Calculated properties

With transition-state theory on RPBE with r2SCAN+rVV10's prefactor, we obtain for a single Ag adatom at an A step (with a square microfacet) of Ir(111) (remark: the same calculation in r2SCAN+rVV10 missed its lab check on barriers) a rate per path of hopping on the terrace (25 °C) of 4.2e+10 s⁻¹.

With transition-state theory on RPBE with PBEsol's prefactor, we obtain for a single Ni adatom at a densely packed step edge of Rh(100) (remark: the same calculation in r2SCAN+rVV10 missed its lab check on barriers) a rate per path of hopping on the terrace (25 °C) of 0.78 s⁻¹, a rate per path of hopping on the terrace (100 °C) of 270 s⁻¹, a rate per path of hopping on the terrace (250 °C) of 210000 s⁻¹ and a rate per path of hopping on the terrace (400 °C) of 8.6e+06 s⁻¹.